Cu2FeSbO6 (P1) | r2SCAN+U | G 69.3 GPa | Young's modulus 184 GPa | Poisson ratio 0.33 | density 6.27 g cm⁻³ | hydrostatic bulk modulus 173 GPa | universal elastic anisotropy (AU) 0.29
barium iron niobium oxide Ba3Fe2NbO9 (P-3m1) | r2SCAN+U | logarithmic volume derivative of the magnetic moment 0.11 | hydrostatic bulk modulus 158 GPa
Ni4PtZn5 (P4/mmm) | r2SCAN | ρλ along the worst axis 13.3 ×10⁻¹⁶ Ω m²
SbOF3 (P-1) | r2SCAN+rVV10 | 24 component of the elastic stiffness tensor in Voigt notation -1.3 GPa | 25 component of the elastic stiffness tensor in Voigt notation -14.4 GPa | 26 component of the elastic stiffness tensor in Voigt notation -6.7 GPa | 34 component of the elastic stiffness tensor in Voigt notation -1.9 GPa | 35 component of the elastic stiffness tensor in Voigt notation -24.9 GPa | 36 component of the elastic stiffness tensor in Voigt notation -4.9 GPa
Ba7Ca5 intermetallic (C2/m) | r2SCAN | cell volume per atom 56.7 A^3/atom
mercury chloride HgCl2 (Pnma) | r2SCAN+rVV10 shifted to the HSE06 gap | refractive index n along [100] at λ = 589 nm 2.13 | real part of the refractive index for E ∥ b at 589 nm 1.84 | nc(589 nm) 2.02; vs lab value: refractive index = 1.859 (orthorhombic, at 589 nm), refractive index = 1.8 (at 589 nm)
Tutton salt Rb2Mg(SeO4)2·6H2O | r2SCAN | formation energy -1.28 eV per atom
potassium titanium vanadium chloride KTiVCl6 (C2/c) | r2SCAN+U+rVV10 | cell volume per atom 26.6 A^3/atom
sodium silver actinium chloride Na2AgAcCl6 (R3) | r2SCAN+rVV10 | 4d-projected electron count per Ag site in the occupied bands 9.9 | VBM-referenced center of mass of the occupied Ag 4d partial DOS -1.19 eV | 6d-projected electron count per Ac site in the occupied bands 1.6 | 5f-projected electron count per Ac site in the occupied bands 0.4 | VBM-referenced center of mass of the occupied Ac 5f partial DOS -2.03 eV | 3p-projected electron count per Cl site in the occupied bands 5.5
strontium calcium vanadium fluoride SrCa2VF8 (P2/m) | r2SCAN+U | distance to the convex hull 63 meV/atom | density 3.75 g cm⁻³
BiAlTeO6 (P-31c) | r2SCAN | size of the Al NMR quadrupolar coupling CQ 1.73 MHz | position of the highest-frequency peak in the aluminum NQR spectrum 0.520 MHz | principal component of the electric field gradient at the tellurium site 3.15 ×10²¹ V/m² | (Vxx − Vyy)/Vzz at the Te site 0.00 | principal component of the electric field gradient at the oxygen site 10.1 ×10²¹ V/m² | (Vxx − Vyy)/Vzz at the O site 0.69
barium gold oxide Ba6Au3O (Cmc21) | r2SCAN | 44 component of the elastic stiffness tensor in Voigt notation 6.4 GPa | 55 component of the elastic stiffness tensor in Voigt notation 6.8 GPa | 66 component of the elastic stiffness tensor in Voigt notation 6.5 GPa
sodium cobalt sulfide NaCo5S8 (C2/m) | r2SCAN | conduction-band effective mass along b 0.72 m0 | electron effective mass along c 2.2 m0 | effective mass of electrons normal to the (100) plane 2.9 m0
BaLaAgSe2S (Cmcm) | r2SCAN+rVV10 shifted to the HSE06 gap | theoretical offset of the absorption onset above the band gap 0.58 eV | energy at which direct absorption first reaches 10 per micrometre 3.52 eV | α at 589 nm (direct transitions only) 0.00 per μm | ideal solar cell efficiency for a 0.5 μm thick absorber with direct absorption only 5.1 %
Ca2Mg intermetallic (P4/mmm) | r2SCAN | mean Bader atomic volume of calcium 26.9 Å^3 | mean Bader atomic volume of magnesium 52.2 Å^3
bismuth iron oxide BiFeO4 (I41/a) | r2SCAN+U | distance to the convex hull 126 meV/atom | density 7.93 g cm⁻³ | DFT+SOC formation energy -1.101 eV per atom
La4InSn3 intermetallic (Pmm2) | r2SCAN | La 5d PDOS at EF (states/eV/La atom) 0.86 | La 4f PDOS at EF (states/eV/La atom) 0.061 | In 5s PDOS at EF (states/eV/In atom) 0.017 | In 5p PDOS at EF (states/eV/In atom) 0.28 | Sn 5s PDOS at EF (states/eV/Sn atom) 0.011 | Sn 5p PDOS at EF (states/eV/Sn atom) 0.23
potassium lutetium copper antimonide KLuCu2Sb2 (P-3m1) | r2SCAN+rVV10 | formation energy -0.60 eV per atom
C15H5BBr2Cl4F2N2O (P-1) | r2SCAN+rVV10 | 2p-projected electron count per C site in the occupied bands 2.6 | VBM-referenced center of mass of the occupied C 2p partial DOS -5.15 eV | 1s-projected electron count per H site in the occupied bands 0.7 | VBM-referenced center of mass of the occupied H 1s partial DOS -5.53 eV | 2p-projected electron count per B site in the occupied bands 1.0 | VBM-referenced center of mass of the occupied B 2p partial DOS -7.12 eV
strontium calcium copper germanide SrCaCu4Ge2 (P-6m2) | HSE06 | theoretical band gap 0.00 eV
barium ruthenium iridium oxide Ba2RuIrO6 (R-3m) | r2SCAN | 2p-projected electron count per O site in the occupied bands 5.0 | VBM-referenced center of mass of the occupied O 2p partial DOS -4.14 eV
MgZr2Ga intermetallic (P4/mmm) | r2SCAN | ε2^inter(0.5 eV) 67 | ε2^inter(0.75 eV) 40 | ε2^inter(1 eV) 24 | ε2^inter(1.25 eV) 19 | ε2^inter(1.5 eV) 18 | ε2^inter(2 eV) 16
Cu5Te2S2 (C2/m) | r2SCAN | density of states at the Fermi energy including spin-orbit interaction 0.40 per eV per atom
Ba3Zn3Al intermetallic (Cmcm) | r2SCAN | principal component of the electric field gradient at the aluminum site 1.10 ×10²¹ V/m² | (Vxx − Vyy)/Vzz at the Al site 0.82 | size of the Al NMR quadrupolar coupling CQ 3.91 MHz | position of the highest-frequency peak in the aluminum NQR spectrum 1.07 MHz
cesium lithium platinum bromide CsLiPtBr6 (P312) | r2SCAN+rVV10 | distance to the convex hull 90 meV/atom | cohesive energy (E_coh) 2.96 eV per atom | density 4.35 g cm⁻³ | DFT+SOC formation energy -1.019 eV per atom
LuNiGa (Pnma) | r2SCAN | ε2^inter(0.5 eV) 91 | ε2^inter(0.75 eV) 53 | ε2^inter(1 eV) 30 | ε2^inter(1.25 eV) 25 | ε2^inter(1.5 eV) 22 | ε2^inter(2 eV) 18
tantalum vanadium boride Ta2V3B6 (Cmmm) | r2SCAN | 5d-projected electron count per Ta site in the occupied bands 4.0 | Ta 5d-band center vs. EF (occupied states) -3.70 eV | 3d-projected electron count per V site in the occupied bands 3.9 | V 3d-band center vs. EF (occupied states) -2.68 eV | 2p-projected electron count per B site in the occupied bands 2.6 | B 2p-band center vs. EF (occupied states) -5.26 eV
Pb3SnI2Br6 (C2/m) | r2SCAN+rVV10 | dNN(Sn–Br) 2.98 Å | dNN(Pb–Br) 3.03 Å | dNN(Pb–I) 3.18 Å
lanthanum scandium silicide La2ScSi2 (Immm) | r2SCAN (remark: With all its spins parallel, the crystal lies 67 meV per spin above this order in r2SCAN, which is far more than in the model. So its spins don't follow the model, and none of these values can be relied on) | ΘCW -54 K
SrMgIn2Ga2 (P-3m1) | r2SCAN | unscreened Drude plasma frequency ħω_p 6.32 eV | smallest eigenvalue of the unscreened plasma frequency tensor 4.64 eV | lowest volume plasmon energy Ep 11.73 eV | plasmonic figure of merit −ε′/ε″ at 633 nm 0.55 | solar absorptance αs (opaque) 29 % | daylight transmittance of a 10 nm film 18 %
scandium silicide Sc2Si3 (Fdd2) | r2SCAN | Sc 3d PDOS at EF (states/eV/Sc atom) 0.46 | Si 3p PDOS at EF (states/eV/Si atom) 0.16
manganese indium titanium telluride MnInTiTe3 (P21/m) | r2SCAN+rVV10 | VBM-referenced center of mass of the occupied Ti 3d partial DOS -1.81 eV | 5s-projected electron count per Te site in the occupied bands 1.8 | VBM-referenced center of mass of the occupied Te 5s partial DOS -11.38 eV | 5p-projected electron count per Te site in the occupied bands 4.6 | VBM-referenced center of mass of the occupied Te 5p partial DOS -2.95 eV